When a neutral Ag interstitial in KAgCl3 (space group C2/c) (30-atom cell) is calculated with r2SCAN meta-GGA, the largest host-atom relaxation distance is 0.473 Å.
We ran r2SCAN meta-GGA on a neutral native In interstitial (Inᵢ) in As₇Ga₄In₃ (space group No. 146) (28 atoms/cell) and found that its largest host-atom relaxation distance is 2.513 Å.